With DFT-r2SCAN, we obtain for the (0001) surface of TlNbSe2 (P-6m2) a surface energy of 0.19 J/m2.